Computed values

Crystal, Space group, Theory, Remark, Bulk/shear modulus ratio, Longitudinal elastic wave velocity (v_l) [km/s], S-wave velocity V_S [km/s], Debye sound velocity v_D [km/s], Debye temperature T_D [K], Minimum lattice thermal conductivity [W/(m·K)]
Ca3Mg7Zn4, C2/m, r²SCAN, "metallic, and in good metals electrons carry most of the heat", 2.65, 4.59, 2.30, 2.58, 269, 0.63
LaCoSeO6, P312, r²SCAN+U, -, 2.48, 6.70, 3.43, 3.84, 499, 1.4
Ca3Rh2Pd2As4, P-3m1, r²SCAN, "metallic, and in good metals electrons carry most of the heat", 2.53, 4.55, 2.31, 2.59, 282, 0.68
Ba3SbO, Pm-3m, r²SCAN+rVV10, "metallic, and in good metals electrons carry most of the heat", 1.79, 3.71, 2.10, 2.34, 221, 0.45
Sr5YTe6, C2/m, r²SCAN+rVV10, "metallic, and in good metals electrons carry most of the heat", 1.61, 3.84, 2.24, 2.48, 226, 0.43
BaYSe2, R-3m, r²SCAN+rVV10, "metallic, and in good metals electrons carry most of the heat", 1.71, 4.42, 2.53, 2.81, 274, 0.56
Sc2TiInN, P4/mmm, r²SCAN, "metallic, and in good metals electrons carry most of the heat", 1.44, 6.66, 4.00, 4.43, 516, 1.2
CaInF5, Immm, r²SCAN, -, 2.76, 5.54, 2.74, 3.07, 358, 0.94
Ca(ClO2)2, Ccce, r²SCAN+rVV10, -, 1.44, 4.98, 2.99, 3.31, 408, 1.0
Mg2NiGe2, C2/m, r²SCAN, "metallic, and in good metals electrons carry most of the heat", 2.41, 5.15, 2.66, 2.98, 346, 0.89
C26H20Eu2N4O18, P-1, r²SCAN+rVV10, -, 2.72, 3.77, 1.87, 2.10, 290, 0.90
GaSF, P3m1, r²SCAN+rVV10, -, 1.85, 4.39, 2.46, 2.74, 305, 0.73